| Crystal | Space group | Theory | Remark | Result |
|---|---|---|---|---|
| rubidium gold bromide Rb$_2$AuBr | P4/mmm, No. 123 | PET-OMat-S (machine-learned potential) | - | formation energy from the elements -1.05 eV/atom |
| MgZnIn | F-43m | vdW-DF-cx | - | calculated bandgap 0.00 eV |
| ordered Cd$_{0.5}$Zn$_{0.5}$SnO$_2$ | Pm, No. 6 | LDA | - | bulk elastic modulus 69 GPa |
| tungsten aluminum nitride WAlN$_2$ | P3m1, No. 156 | PBEsol | - | formation energy from the elements -0.70 eV/atom |
| molybdenum arsenide MoAs$_2$ | P$\bar{6}$m2, No. 187 | BEEF-vdW | without LO-TO splitting | highest phonon wavenumber at q = 0 (without LO–TO splitting) 296 cm^-1 |
| intermetallic PtPd$_2$ | Cmcm, No. 63 | r²SCAN | without LO-TO splitting | highest phonon wavenumber at q = 0 (without LO–TO splitting) 214 cm^-1 |
| Zr$_2$N$_2$O | I4/mmm, No. 139 | PBEsol | - | Voigt–Reuss–Hill shear modulus 38.80 GPa; Young's modulus (Voigt–Reuss–Hill average) 107.5 GPa; elastic stiffness c11 189.7 GPa; elastic stiffness c12 131.8 GPa; elastic stiffness c13 127.6 GPa |
| AlCuSeS | Pm, No. 6 | r2SCAN+D4 | - | Γ-point frequency of the computational cell's topmost phonon branch 491.4 cm^-1; ΔH$_{mix}$ relative to CuAlSe$_2$ (P42/m) and CuAlS$_2$ (P42/m) 0.664 meV atom⁻¹ |